{"compound": "RuMo2V3(110) slab", "space_group": "#123", "system": "4.3-Å-thick slab", "method": "DFT (PBEsol)", "surface energy [J/m^2]": 3.00}
{"compound": "Hg2MgTe3(100) slab", "space_group": "#36", "system": "6.9-Å-thick slab", "method": "DFT (PBEsol)", "surface energy [J/m^2]": 0.16}
{"compound": "HgCd2Se2Te(010) slab", "space_group": "#44", "system": "11.1-Å-thick slab", "method": "HSE06 hybrid DFT", "surface energy [J/m^2]": 0.24}
{"compound": "Zn4AgPd5(110) slab", "space_group": "#123", "system": "8.2-Å-thick slab", "method": "AM05", "remark": "doubtful: it includes the strain energy of another functional's geometry", "surface energy [J/m^2]": 1.70}